Calculated properties

At the B3LYP-D4/C-PCM level, the wet-etch step in which HBr in water breaks the Ga-Sb bond of the GaSb cluster model Ga(OH)<sub>2</sub>(H<sub>2</sub>O)-SbH<sub>2</sub> (3 further explicit waters, etchant at 1 mol/L, its parts already together, a path on which the metal first binds the new group) (remark: this method missed its lab check; the metal has fewer neighbors than in many solids, so may react far more easily than its film; the metal may hold too few waters; ωB97M-V's barriers on metals are below measured ones) shows a ΔG(lower → upper point) at T = 25 °C using the barrier-determining pair from ωB97M-V of 104.0 kJ mol⁻¹.
According to B3LYP-D4/C-PCM, the HF-driven Si-O bond-breaking step of Si(CH<sub>3</sub>)<sub>2</sub>-O within the low-k organosilicate model ring Si(CH<sub>3</sub>)<sub>2</sub>O(SiH<sub>2</sub>O)<sub>3</sub>, in water (3 further explicit waters, etchant at 1 mol/L, associative path) (remark: this method missed its lab check) has a ΔG(lower → upper point) at T = 25 °C using the barrier-determining pair from ωB97M-V of 103.2 kJ mol⁻¹.
At the B3LYP-D4/C-PCM level, the aqueous cleavage of the Si-Si bond of Si(OH)3-SiH2SiH3 (a cluster model of silicon) by HF (3 further explicit waters, etchant at 1 mol/L, associative path) (remark: this method missed its lab check) shows a ΔG(lower → upper point) at T = 25 °C using the barrier-determining pair from ωB97M-V of 85.9 kJ mol⁻¹.
At the B3LYP-D4/C-PCM level, the Hf–O cleavage reaction HfF<sub>3</sub>–OSi(OH)<sub>3</sub> + HF + H<sub>3</sub>O⁺ in water (hafnium silicate cluster model) (3 further explicit waters, etchant at 1 mol/L, its parts already together, a path on which the metal first binds the new group) (remark: this method missed its lab check; B3LYP-D4 and ωB97M-V disagree, so the saddle may be misplaced; the metal has fewer neighbors than in many solids, so may react far more easily than its film; the metal may hold too few waters; ωB97M-V's barriers on metals are below measured ones; forms with a further bridge, which can be much lower, were left out) shows a ΔG(lower → upper point) at T = 25 °C using the barrier-determining pair from ωB97M-V of 66.7 kJ mol⁻¹.
According to B3LYP-D4/C-PCM, the aqueous cleavage of the B-N bond of B(NH2)(OH)-NHB(NH2)2 (a cluster model of boron nitride) by water (3 further explicit waters, in pure water, associative path) (remark: this method missed its lab check) has a ΔG(lower → upper point) at T = 25 °C using the barrier-determining pair from ωB97M-V of 79.3 kJ mol⁻¹.
At the B3LYP-D4/C-PCM level, neutral Ga–As bond hydrolysis in Ga(OH)<sub>2</sub>(H<sub>2</sub>O)–AsH<sub>2</sub> (GaAs cluster model) in water (3 further explicit waters, in pure water, hydrolysis) (remark: this method missed its lab check; the metal has fewer neighbors than in many solids, so may react far more easily than its film; the metal may hold too few waters; ωB97M-V's barriers on metals are below measured ones) shows a ΔG(lower → upper point) at T = 25 °C using the barrier-determining pair from ωB97M-V of 68.6 kJ mol⁻¹.
At the B3LYP-D4/C-PCM level, the reaction SiF<sub>3</sub>-Si(OH)<sub>3</sub> + OH⁻ (Si-Si cleavage, aqueous, Si cluster model) (3 further explicit waters, etchant at 1 mol/L, associative path) (remark: this method missed its lab check) shows a ΔG(lower → upper point) at T = 25 °C using the barrier-determining pair from ωB97M-V of 110.0 kJ mol⁻¹.
According to B3LYP-D4/C-PCM, hydrolytic cleavage of the germanium–silicon bond of the SiGe model compound Ge(SiH<sub>3</sub>)<sub>3</sub>-SiH<sub>3</sub> by H<sub>3</sub>O⁺ in aqueous acid (3 further explicit waters, etchant at 1 mol/L, dissociative path) (remark: this method missed its lab check; ωB97M-V's barriers for Ge and SiGe are far above those from measured etch rates) has a ΔG(lower → upper point) at T = 25 °C using the barrier-determining pair from ωB97M-V of 207.6 kJ mol⁻¹.
According to B3LYP-D4/C-PCM, the aqueous cleavage of the Si-O bond of Si(NH2)2(OH)-OSiH3 (a cluster model of silicon oxynitride) by two HF (3 further explicit waters, etchant at 1 mol/L, its parts already together, associative path) (remark: this method missed its lab check; probably overstates the barrier, as another protonated group would leave first) has a ΔG(lower → upper point) at T = 25 °C using the barrier-determining pair from ωB97M-V of 71.5 kJ mol⁻¹.
At the B3LYP-D4/C-PCM level, the oxidative attack of the ClO⁻ ion in water on the Si–Si bond of Si(OH)F-Si at a (100)-type edge of the hydrogen-terminated Si10 cage model of silicon (3 further explicit waters, etchant at 1 mol/L, multistep oxidation) (remark: this method missed its lab check; rough, as its top isn't a saddle; only the oxidant's O transfer was searched, and its Cl transfer may be much faster) shows a ΔG(lower → upper point) at T = 25 °C using the barrier-determining pair from ωB97M-V of 37.8 kJ mol⁻¹.
According to B3LYP-D4/C-PCM, Si(NHSiH<sub>3</sub>)<sub>2</sub>(OH)-NHSiH<sub>3</sub> + H<sub>2</sub>O<sub>2</sub> (O-O intact) in aqueous solution, Si-N bond cleavage (silicon nitride cluster model) (3 further explicit waters, etchant at 1 mol/L, associative path) (remark: this method missed its lab check; ωB97M-V's Si-N barriers are far below those from measured etch rates) has a ΔG(lower → upper point) at T = 25 °C using the barrier-determining pair from ωB97M-V of 92.2 kJ mol⁻¹.
At the B3LYP-D4/C-PCM level, the reaction in water in which HO<sub>2</sub>⁻ retains its O–O bond while cleaving the Si–O bond of a SiF<sub>3</sub>-OSi(OH)<sub>3</sub> cluster used to model SiO<sub>2</sub> (3 further explicit waters, etchant at 1 mol/L, associative path) (remark: this method missed its lab check) shows a ΔG(lower → upper point) at T = 25 °C using the barrier-determining pair from ωB97M-V of 52.3 kJ mol⁻¹.
According to B3LYP-D4/C-PCM, the aqueous cleavage of the Zr-O bond of Zr(OH)3-OZr(OH)3 (a cluster model of ZrO2) by HF2⁻ (no further explicit waters, etchant at 1 mol/L, a path on which the metal first binds the new group) (remark: this method missed its lab check; the metal has fewer neighbors than in many solids, so may react far more easily than its film; the metal may hold too few waters; with so few waters the barrier may be far off; ωB97M-V's barriers on metals are below measured ones; forms with a further bridge, which can be much lower, were left out) has a ΔG(lower → upper point) at T = 25 °C using the barrier-determining pair from ωB97M-V of 70.6 kJ mol⁻¹.
According to B3LYP-D4/C-PCM, OH⁻-mediated Al–N bond scission in the AlN model cluster AlCl2(H2O)-NH2 in water (reactants plus 3 explicit H2O, etchant conc. 1 M, hydrolysis route) (remark: this method missed its lab check; the metal has fewer neighbors than in many solids, so may react far more easily than its film; the metal may hold too few waters; ωB97M-V's barriers on metals are below measured ones) has a ΔG(lower → upper point) at T = 25 °C using the barrier-determining pair from ωB97M-V of 30.0 kJ mol⁻¹.
At the B3LYP-D4/C-PCM level, neutral Ge–O bond hydrolysis in Ge(OH)<sub>3</sub>–OGe(OH)<sub>3</sub> (GeO<sub>2</sub> cluster model) in water (2 further explicit waters, in pure water, associative path) (remark: this method missed its lab check) shows a ΔG(lower → upper point) at T = 25 °C using the barrier-determining pair from ωB97M-V of 49.8 kJ mol⁻¹.
According to B3LYP-D4/C-PCM, the aqueous cleavage of the W-N bond of WO2(OH)-NHWO2OH (a cluster model of the oxidised surface of a nitride of W) by HCl (3 further explicit waters, etchant at 1 mol/L, its parts already together, a path on which the metal first binds the new group) (remark: this method missed its lab check; the metal has fewer neighbors than in many solids, so may react far more easily than its film; the metal may hold too few waters; ωB97M-V's barriers on metals are below measured ones; forms with a further bridge, which can be much lower, were left out) has a ΔG(lower → upper point) at T = 25 °C using the barrier-determining pair from ωB97M-V of 16.5 kJ mol⁻¹.